{"formula": "22-micron zincblende GaN film with a doping level of 2 x 10^15 cm^-3", "xc": "PBE electron-phonon scattering with PBE bands corrected to HSE06, in an energy-diffusion equation", "electron drift velocity vn at electrical breakdown [10⁷ cm/s]": 1.19}
{"formula": "10 µm thick 3C-C layer with a doping concentration of 2 × 10¹⁵ cm⁻³", "xc": "PBE electron-phonon scattering with PBE bands corrected to HSE06, in an energy-diffusion equation", "electron drift velocity vn at electrical breakdown [10⁷ cm/s]": 1.79}
{"formula": "0.8 µm of AlAs, doped to 5e15 cm⁻³", "xc": "PBE phonon scattering with HSE06-matched bands in an energy-diffusion equation", "electron drift velocity vn at electrical breakdown [10⁷ cm/s]": 0.661}
{"formula": "0.7 µm of Al3InAsP3, doped to 1e15 cm⁻³", "xc": "PBE phonon scattering with HSE06-matched bands in an energy-diffusion equation", "electron drift velocity vn at electrical breakdown [10⁷ cm/s]": 0.625}